Simulation summary

formula & space group & system & method & remark & result \\
\hline
wurtzite beryllium oxide & - & P on the O site (P_O), under the most favourable growth conditions for the dopant, Δμ_P = -0.48 eV and Δμ_O = -5.72 eV relative to the elemental phases & r2SCAN with HSE06 band edges & not checked against measurements & formation energy at the VBM for charge state +2 0.10 eV; formation energy at the VBM for charge state +1 3.14 eV; formation energy at the VBM for charge state 0 6.26 eV; formation energy at the VBM for charge state -1 10.79 eV; defect formation energy E^f for a mid-gap Fermi level 6.00 eV \\
hafnium silicate & I4₁/amd & Cᵢ migration, path: the lowest for long-range travel along one line, charge -2 & HSE06 & a rival form or path lies close; not checked against measurements & migration volume (positive if pressure raises the barrier) -8.0 Å^3; rate of change of the diffusion barrier with equibiaxial tensile strain in the (001) plane 268 meV/%; lowest (signed) strain coefficient of the migration energy among orientations, under uniaxial tension along [100] 62 meV/%; highest change in migration barrier per unit tensile strain over all orientations, uniaxial stress along [100] 193 meV/% \\
gas-phase reaction Si(OCH3)3(CH2CH2CH3) + SiF(OSiH3)3 → SiF(OCH3)2(CH2CH2CH3) + Si(OCH3)(OSiH3)3 & - & second reactant: a molecular model of a fluoride; surface modeled: silica & r2SCAN-D4//ωB97X-D3(BJ) & not checked against measurements & 298 K reaction enthalpy -10.5 kJ/mol \\
CH₃CH₂CH₂CH₂* dissociation to CH₃CH₂CH₂CH* + H* at the (101̄5) surface of ruthenium & - & - & optB88-vdW//rev-vdW-DF2 & the same calculation in rev-vdW-DF2 missed its lab check & energy barrier for the surface reaction from the adsorbed initial state 0.50 eV \\
silylation channel of the gas-phase SiHCl₃ + SiH₄ reaction leading to SiH₃SiHCl₂ + HCl & - & - & CCSD(T)//ωB97X-D3(BJ) & not checked against measurements & 298 K reaction enthalpy 96.0 kJ/mol \\
B-tantalum pentoxide & C2/c & W on the Ta site (W_Ta) & HSE06 & - & ZPL energy for hole capture by the 0 charge state 3.68 eV; relaxation energy for hole capture in charge state 0 0.97 eV; mean phonon energy ħω for hole capture at q = 0 91 meV; Huang–Rhys factor (lower bound) for hole capture in the 0 charge state 10.6; ΔEb (classical, nonradiative hole capture, q = 0) 1.91 eV; peak photon energy emitted if hole capture by the 0 charge state is radiative 2.72 eV \\
aqueous oxidation of the Si-B bond of SiH2(OH)-BH3⁻ (a cluster model of boron-doped silicon) by peracetic acid & - & one-step oxidation, [etchant] = 1 M, 3 extra explicit H2O & ωB97M-V/SMD//B3LYP-D4 & this method missed its lab check & gas-phase electronic component of the free-energy barrier at 25 °C -7.7 kJ/mol; continuum solvation contribution to the Gibbs energy of activation at 25 °C 55.4 kJ/mol; ZPE part of the Gibbs barrier (25 °C) 7.2 kJ/mol; thermal enthalpy contribution to the Gibbs free energy of activation at 25 °C -2.0 kJ/mol; -TΔS term in the Gibbs free energy barrier at 25 °C 54.0 kJ/mol \\
CHC* → CH* + C* on Ir(111) & - & - & harmonic transition-state theory on r2SCAN+rVV10//rev-vdW-DF2 & the same calculation in rev-vdW-DF2 missed its lab check on barriers & decadic logarithm of the forward rate coefficient in s⁻¹ at 200 °C 5.1; decadic logarithm of the forward rate coefficient in s⁻¹ at 300 °C 6.4; decadic logarithm of the forward rate coefficient in s⁻¹ at 400 °C 7.3; log₁₀(k_−1/s⁻¹), reverse step, per site with θ = 1 for each reacting adsorbate, T = 300 °C -0.4 \\
α-alumina & - & Cl-vacancy pair (Cl_O–Vac_O), charge 0, spin 1/2, about C1 symmetry, nucleus: Al with 5 O at 1.86 to 2.05 Å, 2.43 Å from the atom with the most spin & PBEsol on HSE06 geometries & the isotropic part lacks core polarization & isotropic component of the aluminum-27 hyperfine interaction 523 MHz; ²⁷Al dipolar hyperfine coupling b (A∥ = a_iso + 2b) 20.1 MHz \\
pseudomorphic Nb on monolayer WS2 & - & - & PBEsol & the same calculation in r2SCAN+rVV10 missed its lab check on wetting & film growth energy per atom for ML 1 with unstrained bulk metal as the reference (negative sign = wetting) 1.80 eV; film growth energy per atom for monolayer 2, referenced to the relaxed bulk metal -0.02 eV; film growth energy per atom for monolayer 3, referenced to the relaxed bulk metal 0.00 eV; areal energy cost of depositing the first monolayer from the bulk metal (negative if favorable) 3.36 J/m2 \\
4H-silicon carbide & P6₃mc & B-C pair (B_Si–Cᵢ), 4H polytype, charge 0, spin 1/2, on the hexagonal site of Si, about Cs symmetry, nucleus: C with 1 C at 1.52 Å and 3 Si at 1.86 to 1.99 Å, 1.52 Å from the atom with the most spin & r2SCAN on HSE06 geometries & in a test radical the isotropic part was over 25% off the all-electron value & ¹³C Fermi contact term a -19.1 MHz; b(¹³C) (where A∥ = a + 2b) 2.53 MHz \\
P2 on the (211) surface of rhodium & - & - & rev-vdW-DF2 & a pose with a barely broken bond is lower; some starts fell apart, so it may be short-lived & adsorbate net charge from Bader charge analysis 0.20 e; Δφ on adsorption at 1.07 nm² per adsorbate 0.00 eV; harmonic ν_max of the adsorbate 338 1/cm \\